First-principles data

We ran vdW-DF3-opt1 on Cu3AgO4 (P2) (remark: doubtful: it includes the strain energy of another functional's geometry) and found that its energy difference ΔE with respect to the Fmmm ordered configuration is 20.21 meV/atom.

When Ru2In3Pb (Pmmm) is calculated with OFR2 (remark: doubtful: it includes the strain energy of another functional's geometry), the energy difference ΔE with respect to the Fmmm ordered configuration is 1.044 meV/atom.

When K2TeI2Br2 (Amm2) is calculated with WC (remark: doubtful: it includes the strain energy of another functional's geometry), the energy difference ΔE with respect to the Fmmm ordered configuration is 13.26 meV/atom.

When Nb2Ni (Cmmm) (Amm2 ordering) is calculated with optB86b-vdW (remark: doubtful: it includes the strain energy of another functional's geometry), the energy difference ΔE with respect to the Fmmm ordered configuration is 91.32 meV/atom.